Simulation summary

transition-state theory on HSE06-D3(BJ)//r²SCAN+rVV10 predicts that the reaction MoCl5 → MoCl4* + Cl* at a full inhibitor layer of butanethiol (bound by BuSH → C4H9S* + H*; 0.8 per nm²) on adsorbate-free amorphous HfO<sub>2</sub> (1.19 nm² slab cell, gas phase at 10 Pa) (remark: not checked against measurements; from a constrained structure, not a true saddle; its electronic state is in doubt; one patch of a glass that a learned potential made; the product can fall back, so it assumes a further step that takes 1 s; with estimated vibrations) has a log₁₀ of the net reaction rate per surface site (s⁻¹) at 250 °C, side reactions ignored of 3.4, a log₁₀ of the net reaction rate per surface site (s⁻¹) at 400 °C, side reactions ignored of 2.7 and a log₁₀ of the net reaction rate per surface site (s⁻¹) at 550 °C, side reactions ignored of 2.2. r²SCAN+rVV10 predicts that a shorted capacitor of tetragonal (P4mm) BaTiO3 (001) between RuO2-ended SrRuO3(001) electrodes (17 cation planes thick, ending in BaO, cubic perovskite SrRuO3 strained to fit the film, abrupt single-domain model, with Ca in place of all the outermost cations at its top interface, polarized toward the top interface, planes counted from the interface that the polarization points away from) (remark: not checked against measurements) has an out-of-plane component of the cation–anion relative polar displacement for cation layer 13 of 0.08 angstrom, an out-of-plane component of the cation–anion relative polar displacement for cation layer 14 of 0.09 angstrom, an out-of-plane component of the cation–anion relative polar displacement for cation layer 15 of 0.09 angstrom, an out-of-plane component of the cation–anion relative polar displacement for cation layer 16 of 0.04 angstrom and an out-of-plane component of the cation–anion relative polar displacement for cation layer 17 of 0.08 angstrom. r²SCAN gives the B–F complex (B<sub>Ge</sub>–F<sub>i</sub>) in diamond-cubic Ge (space group Fd-3m) (at the measured lattice, charge 0, atom: B with 1 F at 1.50 Å and 3 Ge at 2.13 to 2.14 Å, part of the defect) a B Bader charge q (ground state) of 0.34 e. r²SCAN + Boltzmann transport with a constant mean free path gives CoNb<sub>4</sub>P (space group P4/mcc) (DFT-r2SCAN optimised crystal structure) (remark: this method missed its lab check; the mean Hall coefficient's sign depends on the scattering that is assumed; the bands' parts of the mean Hall coefficient nearly cancel, so unequal scattering could change even its sign) a weak-field ordinary Hall coefficient at 295 K with the magnetic field along the a axis of 0.041 ×10⁻¹⁰ m³/C, a 295 K low-field ordinary Hall coefficient (B along c, electrons negative, holes positive) of 3.03 ×10⁻¹⁰ m³/C and an orientation-averaged normal Hall coefficient at 295 K (low field, negative for n-type conduction) of 1.04 ×10⁻¹⁰ m³/C. DD-PBE0 on r²SCAN geometries gives an extra La atom in amorphous SiO2 with one OH group to six Si (charge 0, mean over cells' lowest sites) (remark: not checked against measurements; the glass is a bond-switching model; this method may prefer other sites) an E<sub>sol</sub> vs. isolated La atom of -4.56 eV. LAK on r²SCAN geometries predicts that an O atom (bonded to 4 Ga at 1.91 to 2.04 Å) in amorphous Ga2O3 (defect-free, quenched sample 3) (remark: such values missed their lab check; a learned potential made the glass) has an electric quadrupole coupling constant C_Q of the O-17 nucleus of 2.17 MHz. r²SCAN+rVV10 gives a single Mn atom adsorbed on the Cl-passivated Si(100)-2×1 surface with one Cl per dimer atom (remark: this method missed its lab check on barriers; the adatom is metastable, as it's lower once it enters or rearranges the surface; it may sink or react before it hops; may depend on the cell and k-mesh; assumes that the spin changes freely along the path) a hopping diffusion barrier E<sub>hop</sub> along the lowest-barrier direction of 0.418 eV. scalar-relativistic r²SCAN gives the sodium–cadmium neutral-atom pair in isolation (lowest state found, a positive value means Cd is the positive end of the dipole) a dipole moment at R = 3 Å of -1.19 D. r²SCAN-D4/SMD//B3LYP-D4 predicts that the aqueous oxidation of the Ge-Ge bond of GeF3-GeH3 (a cluster model of germanium) by H2O2 (3 further explicit waters, etchant at 1 mol/L, multistep oxidation) (remark: this method missed its lab check) has a relative Gibbs energy of the post-reaction complex (25 °C, separated reactants as zero) of -373.3 kJ mol⁻¹. binary-encounter-Bethe (BEB) theory on Hartree-Fock orbitals with an ωB97M-V threshold predicts that gaseous Hf(OtBu)4 (name: tetrakis(tert-butoxo)hafnium) (remark: not checked against measurements; Hartree-Fock's electronic state may differ from DFT's) has a maximum total electron-impact ionization cross section of 51.3 Å² and a peak position of the electron-impact ionization cross section of 80 eV. optB88-vdW//r²SCAN+rVV10 gives the reaction [C2F3O2]* + Ru(EtCp)2 → EtCp* + [C2F3O2]Ru(EtCp) (Ru(EtCp)2 = bis(ethylcyclopentadienyl)ruthenium) at a full inhibitor layer of CF3COOH (bound by CF3COOH + OH* → C2O2F3* + H2O; 3.4 per nm²) on amorphous SiO<sub>2</sub> surface with an OH density of 4.1 nm⁻² (surface cell area 1.45 nm²) (remark: not checked against measurements; crowded by its periodic images; from a constrained structure, not a true saddle; one patch of a glass that a learned potential made; the slab has a lower form) an activation barrier relative to the adsorbed state of 3.15 eV. ωB97M-V/SMD//B3LYP-D4 gives OH⁻-mediated Sc–O bond scission in the Sc<sub>2</sub>O<sub>3</sub> model cluster Sc(OH)<sub>2</sub>(H<sub>2</sub>O)-OSc(OH)<sub>2</sub>(H<sub>2</sub>O) in water (hydrolysis reaction, 3 additional explicit waters, etchant concentration 1 mol/L) (remark: this method missed its lab check; the metal has fewer neighbors than in many solids, so may react far more easily than its film; the metal may hold too few waters; ωB97M-V's barriers on metals are below measured ones; forms with a further bridge, which can be much lower, were left out) a gas-phase electronic energy term in the Gibbs free energy barrier ΔG‡ at 25 °C of 23.8 kJ mol⁻¹, a continuum solvation contribution to the Gibbs energy of activation at 25 °C of 20.9 kJ mol⁻¹, a contribution of the zero-point energy change to the free energy of activation at 25 °C of 3.9 kJ mol⁻¹, a thermal enthalpy part of the Gibbs energy barrier at 25 °C of -4.7 kJ mol⁻¹ and an entropy term (-TΔS) of the free energy barrier at 25 °C of 10.5 kJ mol⁻¹. DD-RSH-CAM gives Co substituting for Ti (Co<sub>Ti</sub>) in tetragonal perovskite TiBaO<sub>3</sub> (remark: the perfect host is probably unstable at 0 K; less sure for a partly filled d or f shell; a charge may not be stable; the carriers may be the host's own; this method missed its lab check) a (3+/2+) defect level above the top of the valence band of 0.81 eV and a (3+/2+) defect level below the bottom of the conduction band of 3.54 eV. r²SCAN+rVV10 gives pseudomorphic Ti on W(110) (1 monolayer) a work function Φ of 4.10 eV, a shortest interfacial bond length to substrate W of 2.70 angstrom, a QTAIM (Bader) charge per atom of the first layer of 0.51 e, an absolute Hirshfeld spin moment per atom of the top layer of 1.13 μB and a d-band center of the topmost atomic layer (E<sub>F</sub> = 0) of 1.40 eV. r²SCAN predicts that Tc substituting for Al (Tc<sub>Al</sub>) in w-AlN (defect charge of 0) (remark: such values missed their lab check) has a N 1s core-electron binding energy shift ΔCEBE referenced to defect-free bulk (initial-state model, mean of 3 atoms at a distance of 2.0 Å from the defect centre) of 0.32 eV, a N 1s E<sub>B</sub>(defective) − E<sub>B</sub>(pristine) in the initial-state picture for an atom 2.2 Å from the defect centre of 0.07 eV and a N 1s E<sub>B</sub>(defective) − E<sub>B</sub>(pristine) in the initial-state picture for an atom 2.6 Å from the defect centre of 0.58 eV. LAK on r²SCAN geometries gives a Zn atom (bonded to 5 O; 3.62 Å from the defect) at an O vacancy (charge 0; the missing O was bonded to 3 In and 1 Ga; nearest metals Ga at 1.4 Å, In at 1.9 Å, In at 2.2 Å, In at 2.6 Å and Ga at 3.4 Å) in amorphous InGaZnO<sub>4</sub> (remark: such values missed their lab check; a learned potential made the glass) a ⁶⁷Zn NQCC (C_Q) of 26.1 MHz. r²SCAN-D4//rev-vdW-DF2 predicts that the direct conversion of solid ZnCl<sub>2</sub> into ZnCl<sub>2</sub> vapor (layered P42/nmc phase, primitive cell with Z = 2) (remark: the same calculation in rev-vdW-DF2 missed its lab check on differences between like compounds) has an electronic sublimation energy (no vibrational corrections) of 149.3 kJ mol⁻¹, a ΔH<sub>sub</sub>(298 K) of 145.9 kJ mol⁻¹ and a static sublimation energy (D4 dispersion term only) of 21.9 kJ mol⁻¹. r²SCAN gives an O atom (bonded to 4 Zn; 3.81 Å from the defect) at an O vacancy (charge +2; the missing O was bonded to 1 In, 1 Ga and 2 Zn; nearest metals Zn at 2.3 Å, Zn at 2.3 Å, Ga at 2.9 Å, Ga at 3.2 Å and In at 3.7 Å) in amorphous In-Ga-Zn oxide (In:Ga:Zn = 4:2:3) (remark: not checked against measurements; a learned potential made the glass; includes a lasting rearrangement of the glass; without the cell's charged background, about 0.2 eV higher per unit of positive charge; with the core hole its sign may differ) an O 1s XPS binding energy shift (initial-state approximation) referenced to the mean of all O sites in the defect-free film of -0.02 eV and a change in the atom's initial-state O 1s binding energy on introducing the defect of -0.18 eV. RPBE//rev-vdW-DF2 predicts that a (011) slab of PtSi (space group Pnma) (outer planes as cut: Pt2/Si2/Si2/Pt2 at depths of 0.0/0.9/1.9/2.7 Å, axes: 5.7 × 3.6 × 6.0 Å) (remark: not checked against measurements) has a γ<sub>surf</sub> of 1.5 J m-2. r²SCAN predicts that Chevrel-phase YMo6S8 (space group R-3) (r2SCAN structure) has a ballistic-limit conductance per cross-sectional area, current crossing the (0001) plane of 0.249 ×10¹⁵ S/m², a ballistic-limit conductance per cross-sectional area, current crossing the (10-10) plane of 0.0959 ×10¹⁵ S/m², a ballistic-limit conductance per cross-sectional area, current crossing the (11-20) plane of 0.0957 ×10¹⁵ S/m² and a ballistic-limit conductance per cross-sectional area, current crossing the (10-11) plane of 0.163 ×10¹⁵ S/m². r²SCAN+rVV10 gives thiophene adsorbed on bare NiSi(010), in the setting Pnma, whose b is the shortest axis (intact molecule, surface coverage 0.89 nm^-2) (remark: the thin slab distorts; the surface is metastable, as it has a lower form) a deformation energy of the substrate of 0.46 eV, an E(adsorbate in adsorbed geometry) − E(relaxed free adsorbate) of 2.82 eV, an interaction energy of the deformed adsorbate and surface of -5.59 eV and a non-local dispersion part of the adsorption energy of -0.52 eV. RPBE predicts that diffusion of the Ir self-interstitial in bulk IrAl (remark: the same calculation in r2SCAN missed its lab check) has a migration barrier E<sub>m</sub> of 0.57 eV. r²SCAN-D4//ωB97X-D3(BJ) gives the gas-phase dissociative electron attachment e⁻ + HfCl4(thf) → HfCl3(thf) + Cl⁻ (thf: tetrahydrofuran) (remark: not checked against measurements) a thermodynamic threshold energy at 0 K of 1.59 eV. r²SCAN+rVV10 predicts that a Ti atom (in C6H18N3Ti; bonded to 3 N, and to 3 Cu of the surface) of the adsorbed product of the step Ti(NMe2)4 → Ti(NMe2)3* + NMe2* on adsorbate-free Cu(111) (surface concentration Γ = 1.14 nm⁻²) (remark: the product may have lower forms) has a bond distance R(Ti–N) of 1.90 angstrom, a shortest Ti(adsorbate)–Cu(surface) bond length of 2.70 angstrom, a longest Ti–Cu bond length to the surface of 3.30 angstrom and a perpendicular height above the outermost heavy atom of the adsorbate-free substrate of 2.6 angstrom. LAK on r²SCAN geometries predicts that an O atom (bonded to 2 In and 1 Ga; 3.48 Å from the defect) at interstitial H (charge +1; as a hydroxyl; nearest metals Ga at 2.5 Å, Ga at 2.6 Å, In at 2.9 Å, In at 3.3 Å and Zn at 3.5 Å) in amorphous indium gallium zinc oxide with an atomic ratio of In:Ga:Zn = 1:3:2 (remark: such values missed their lab check; a learned potential made the glass) has an electric quadrupole coupling constant C_Q of the O-17 nucleus of 3.55 MHz. PBE0-D3(BJ)/SMD//B3LYP-D4 predicts that the reaction in which aqueous peracetic acid oxidizes the silicon–hydrogen bond of the Si(GeH<sub>3</sub>)<sub>3</sub>-H cluster model for SiGe (one-step oxidation, [etchant] = 1 M, 3 extra explicit H2O) (remark: this method missed its lab check; the change with temperature is unreliable; B3LYP-D4 and ωB97M-V disagree, so the saddle may be misplaced) has a log₁₀(k<sub>TST</sub>/s⁻¹) per bond (80 °C, [etchant] = 1 M) of -4.5. r²SCAN+rVV10 gives antipolar o-Hf<sub>0.5</sub>Zr<sub>0.5</sub>O<sub>2</sub> (Pbca) with 12.5% Sc cation substitution compensated by 3.12% vacancies on the O sublattice (fully relaxed, single Hf<sub>14</sub>Zr<sub>14</sub>Sc<sub>4</sub>O<sub>62</sub> SQS) (remark: not checked against measurements) an E − E_Pca2_1 of -6.2 meV per formula unit. ωB97M-V//ωB97X-D3(BJ) gives the gas-phase dissociation PhSH⁺ → Ph + SH⁺ (parent molecule: benzenethiol) (remark: not checked against measurements) a 0 K dissociation energy of 5.94 eV. PBE0-D3(BJ) gives gaseous MoOCl2 an energy of the broken-symmetry singlet relative to the triplet of 27.3 kJ/mol. ωB97M-V/SMD//B3LYP-D4 with no outer waters predicts that the aqueous conversion of [SnF2(H2O)] (distorted trigonal pyramidal, singlet) to [SnF2(H2O)2] (seesaw, singlet) (balanced by liquid water) (remark: not checked against measurements) has a standard Gibbs energy change (ΔG°, 25 °C) of 3.4 kJ mol⁻¹. ωB97M-V//ωB97X-D3(BJ) gives the gas-phase ligand exchange Ru(EtCp)(dmpd) + AlH3 → RuH(dmpd) + AlH2(EtCp) (dmpd: 2,4-dimethylpentadienyl) (remark: not checked against measurements; one step's saddle wasn't found in DFT) an enthalpy of the singlet transition state for step 1 of 2 relative to the separated reactants at 298 K of 46.7 kJ mol⁻¹. HISS + transition-state theory with a kT/h prefactor gives a Si dangling bond (backed by one Ge, one O and one Si) near the interface of HfO<sub>2</sub>/SiO<sub>2</sub> on Si<sub>0.75</sub>Ge<sub>0.25</sub>(001) strained to Si (0.6 Å into the Si0.75Ge0.25 from interface 1, the upper (001) face of Si0.75Ge0.25 against SiO2, total charge 0, reaction: Si-H → H in one of that atom's back bonds) (remark: one path at one site in one model; the same calculation in HSE06 missed its lab check) an order of magnitude, log10(k/s⁻¹), of the forward rate with zero-point vibrational energy correction at 125 °C of -17.3 and an order of magnitude, log10(k/s⁻¹), of the forward rate with zero-point vibrational energy correction at 400 °C of -4.7.